Calculations on NH3* on γ-TiAl(110) with Al termination with rev-vdW-DF2 yield a nearest surface Al distance from adsorbate N of 2.09 Å and a N–H bond length in the adsorbate of 1.03 Å.
Calculations on EtNH2 adsorbed on amorphous Al2O3 with 7.2 OH per nm² (molecularly adsorbed at 0.90 per nm²) with r2SCAN+rVV10 (remark: one small patch, and a learned potential made the glass; the surface is metastable, as it has a lower form) yield a minimum N-Al distance between adsorbate N and surface Al of 2.03 Å, a largest change in C-N bond length on adsorption of 0.021 Å and a largest change in C-H bond length on adsorption of -0.010 Å.
With vdW-DF2, we obtain for the NH2/NiAl(110) adsorption system with a bare substrate (molecularly adsorbed at 1.08 per nm²) a minimum N-Al distance between adsorbate N and surface Al of 1.92 Å.
Calculations on Me-amd adsorbed on Al/Sc-terminated Al3Sc(111) (Me-amd: N,N'-dimethylacetamidinate) with rev-vdW-DF2 yield a nearest surface Al distance from adsorbate N of 1.95 Å, a nearest surface Sc distance from adsorbate N of 2.21 Å, a nearest surface Al distance from adsorbate C of 2.08 Å, a nearest surface Sc distance from adsorbate C of 2.45 Å, a length of the longest C-N bond within the adsorbed species of 1.51 Å and a C-C bond length of the adsorbed species of 1.53 Å.
With vdW-DF2, we obtain for C₅H₅N on bare Al(111) (molecularly adsorbed at 0.91 per nm²) a minimum N-Al distance between adsorbate N and surface Al of 2.09 Å.
Calculations on (CH3)3CN adsorbed on Al-terminated Al3Ta(110) with rev-vdW-DF2 yield a nearest surface Al distance from adsorbate N of 1.87 Å, a nearest surface Ta distance from adsorbate N of 2.45 Å, a longest intra-adsorbate C-C bond length of 1.54 Å and a C–N bond length in the adsorbate of 1.50 Å.
With rev-vdW-DF2, we obtain for N(CH3)3 adsorbed on θ-CuAl2(001) with Al termination a nearest surface Al distance from adsorbate N of 2.21 Å and a C–N bond length in the adsorbate of 1.48 Å.
Calculations on ZrCp(NMe2)3 adsorbed on bare RuAl(110) (molecularly adsorbed at 1.00 per nm²) with r2SCAN+rVV10 yield a minimum N-Al distance between adsorbate N and surface Al of 2.25 Å, a minimum N-Ru distance between adsorbate N and surface Ru of 2.21 Å, a minimum H-Ru distance between adsorbate H and surface Ru of 1.96 Å, a largest change in Zr-N bond length on adsorption of 0.156 Å, a largest change in Zr-C bond length on adsorption of 0.099 Å and a largest change in C-H bond length on adsorption of 0.037 Å.
With rev-vdW-DF2, we obtain for CH3NH/RhAl(110) with mixed Al/Rh termination a nearest surface Al distance from adsorbate N of 1.93 Å, a nearest surface Rh distance from adsorbate N of 2.23 Å, a C–H bond length in the adsorbate of 1.10 Å, a C–N bond length in the adsorbate of 1.48 Å and a N–H bond length in the adsorbate of 1.02 Å.
With rev-vdW-DF2, we obtain for NH* on Al-terminated Al3Ti(110) a nearest surface Al distance from adsorbate N of 1.86 Å, a nearest surface Ti distance from adsorbate N of 2.25 Å and a N–H bond length in the adsorbate of 1.02 Å.
With rev-vdW-DF2, we obtain for N(CH3)3/CoAl(110) with mixed Al/Co termination a nearest surface Al distance from adsorbate N of 2.24 Å and a C–N bond length in the adsorbate of 1.48 Å.
With r2SCAN+rVV10, we obtain for SiH2(NHtBu)2 adsorbed on bare AlN(10-10) (molecularly adsorbed at 0.59 per nm²) (remark: partly dissociated, with a bond stretched by over 18%) a minimum N-Al distance between adsorbate N and surface Al of 1.90 Å, a minimum Si-N distance between adsorbate Si and surface N of 1.75 Å, a largest change in Si-N bond length on adsorption of 0.452 Å, a largest change in C-N bond length on adsorption of 0.052 Å and a largest change in Si-H bond length on adsorption of -0.017 Å.